First-principles data

Calculations on gaseous TiMe2 (name: dimethyltitanium) with ωB97M-V without VV10//ωB97X-D3(BJ) (remark: not checked against measurements) yield a static electronic polarizability (α$_{xx}$ + α$_{yy}$ + α$_{zz}$)/3 of 12.8 Å³. With ωB97M-V without VV10//ωB97X-D3(BJ), we obtain for gaseous NbF5(OH2) (name: aquapentafluoroniobium) (remark: not checked against measurements) a static electronic polarizability (α$_{xx}$ + α$_{yy}$ + α$_{zz}$)/3 of 7.41 Å³. With ωB97M-V without VV10//ωB97X-D3(BJ), we obtain for gaseous W(CO)2 (name: dicarbonyltungsten) (remark: not checked against measurements) a static electronic polarizability (α$_{xx}$ + α$_{yy}$ + α$_{zz}$)/3 of 13.7 Å³. Calculations on gaseous Co(OH) (name: hydroxocobalt) with ωB97M-V without VV10//ωB97X-D3(BJ) (remark: not checked against measurements; spin-contaminated) yield a static electronic polarizability (α$_{xx}$ + α$_{yy}$ + α$_{zz}$)/3 of 7.51 Å³. Calculations on gaseous NbBr3 (name: niobium tribromide) with ωB97M-V without VV10//ωB97X-D3(BJ) (remark: not checked against measurements) yield a static electronic polarizability (α$_{xx}$ + α$_{yy}$ + α$_{zz}$)/3 of 17.3 Å³. Calculations on gaseous [ZnCl2]2 (name: zinc dichloride dimer) with ωB97M-V without VV10//ωB97X-D3(BJ) (remark: not checked against measurements) yield a static electronic polarizability (α$_{xx}$ + α$_{yy}$ + α$_{zz}$)/3 of 15.0 Å³. Calculations on gaseous SF3Br (name: bromotrifluorosulfur) with ωB97M-V without VV10//ωB97X-D3(BJ) (remark: not checked against measurements) yield a static electronic polarizability (α$_{xx}$ + α$_{yy}$ + α$_{zz}$)/3 of 7.39 Å³. Calculations on gaseous CaCl (name: calcium monochloride) with ωB97M-V without VV10//ωB97X-D3(BJ) (remark: not checked against measurements) yield a static electronic polarizability (α$_{xx}$ + α$_{yy}$ + α$_{zz}$)/3 of 18.8 Å³. Calculations on gaseous [AlF3]2 (name: aluminium trifluoride dimer) with ωB97M-V without VV10//ωB97X-D3(BJ) (remark: not checked against measurements) yield a static electronic polarizability (α$_{xx}$ + α$_{yy}$ + α$_{zz}$)/3 of 5.82 Å³. Calculations on gaseous ScCl3(AsH3) (name: (arsine)trichloroscandium) with ωB97M-V without VV10//ωB97X-D3(BJ) (remark: not checked against measurements) yield a static electronic polarizability (α$_{xx}$ + α$_{yy}$ + α$_{zz}$)/3 of 16.1 Å³. Calculations on gaseous Ni(CNMe) (name: (methyl isocyanide)nickel) with ωB97M-V without VV10//ωB97X-D3(BJ) (remark: not checked against measurements) yield a static electronic polarizability (α$_{xx}$ + α$_{yy}$ + α$_{zz}$)/3 of 11.7 Å³. With ωB97M-V without VV10//ωB97X-D3(BJ), we obtain for gaseous ZnMe(hmds) (name: (bis(trimethylsilyl)amido)(methyl)zinc) (remark: not checked against measurements) a static electronic polarizability (α$_{xx}$ + α$_{yy}$ + α$_{zz}$)/3 of 24.8 Å³. Calculations on gaseous HfMeCl2 (name: dichloro(methyl)hafnium) with ωB97M-V without VV10//ωB97X-D3(BJ) (remark: not checked against measurements) yield a static electronic polarizability (α$_{xx}$ + α$_{yy}$ + α$_{zz}$)/3 of 13.0 Å³. With ωB97M-V without VV10//ωB97X-D3(BJ), we obtain for gaseous MoCp(OH)2 (name: (cyclopentadienyl)dihydroxomolybdenum) (remark: not checked against measurements; a ground state's spin is unsure) a static electronic polarizability (α$_{xx}$ + α$_{yy}$ + α$_{zz}$)/3 of 14.8 Å³. With ωB97M-V without VV10//ωB97X-D3(BJ), we obtain for gaseous SO2H2 (name: dihydridodioxosulfur) (remark: not checked against measurements) a static electronic polarizability (α$_{xx}$ + α$_{yy}$ + α$_{zz}$)/3 of 4.32 Å³. Calculations on gaseous WF3 (name: tungsten trifluoride) with ωB97M-V without VV10//ωB97X-D3(BJ) (remark: not checked against measurements; a ground state's spin is unsure) yield a static electronic polarizability (α$_{xx}$ + α$_{yy}$ + α$_{zz}$)/3 of 5.88 Å³. Calculations on gaseous Si(SiH3)Cl (name: chloro(silyl)silicon) with ωB97M-V without VV10//ωB97X-D3(BJ) (remark: not checked against measurements) yield a static electronic polarizability (α$_{xx}$ + α$_{yy}$ + α$_{zz}$)/3 of 11.7 Å³. Calculations on gaseous Ni(CO)3(PH3) (name: tricarbonyl(phosphine)nickel) with ωB97M-V without VV10//ωB97X-D3(BJ) (remark: not checked against measurements) yield a static electronic polarizability (α$_{xx}$ + α$_{yy}$ + α$_{zz}$)/3 of 15.1 Å³. Calculations on gaseous ZrEtCl (name: chloro(ethyl)zirconium) with ωB97M-V without VV10//ωB97X-D3(BJ) (remark: not checked against measurements; a ground state's spin is unsure) yield a static electronic polarizability (α$_{xx}$ + α$_{yy}$ + α$_{zz}$)/3 of 17.2 Å³. Calculations on gaseous Mo(CO)5(OH2) (name: aquapentacarbonylmolybdenum) with ωB97M-V without VV10//ωB97X-D3(BJ) (remark: not checked against measurements) yield a static electronic polarizability (α$_{xx}$ + α$_{yy}$ + α$_{zz}$)/3 of 19.9 Å³. Calculations on gaseous Si(OMe)3(OiPr) (name: isopropoxytrimethoxysilane) with ωB97M-V without VV10//ωB97X-D3(BJ) (remark: not checked against measurements) yield a static electronic polarizability (α$_{xx}$ + α$_{yy}$ + α$_{zz}$)/3 of 16.8 Å³. Calculations on gaseous ScMe2 (name: dimethylscandium) with ωB97M-V without VV10//ωB97X-D3(BJ) (remark: not checked against measurements) yield a static electronic polarizability (α$_{xx}$ + α$_{yy}$ + α$_{zz}$)/3 of 17.0 Å³. Calculations on gaseous Hf(OMe) (name: methoxohafnium) with ωB97M-V without VV10//ωB97X-D3(BJ) (remark: not checked against measurements) yield a static electronic polarizability (α$_{xx}$ + α$_{yy}$ + α$_{zz}$)/3 of 16.2 Å³. Calculations on gaseous AlMe(dmae) (name: (2-dimethylaminoethoxo)(methyl)aluminium) with ωB97M-V without VV10//ωB97X-D3(BJ) (remark: not checked against measurements) yield a static electronic polarizability (α$_{xx}$ + α$_{yy}$ + α$_{zz}$)/3 of 17.2 Å³.